First-principles data

* (100) Ba4InO surface in #63, Ba4InO-terminated, with Ba4InO beneath: r²SCAN+rVV10 outer atoms move out from slab middle (O) -0.16 Å, outer atoms move out from slab middle (In) -0.35 Å
* (0001) 1T-TaSe2 surface, Se-terminated, with Ta beneath: r²SCAN+rVV10 outer atoms move out from slab middle (Se) 0.01 Å
* (001) SrSn2Se3 surface in #71, terminated by a half-occupied layer of SrSe, with SnSe beneath: r²SCAN+rVV10 outer atoms move out from slab middle (Sr) -0.16 Å, outer atoms move out from slab middle (Se) -0.04 Å
* (010) HfZrO4 surface in #65, O-terminated, with HfZrO2 beneath: r2SCAN outer atoms move out from slab middle (O) 0.03 Å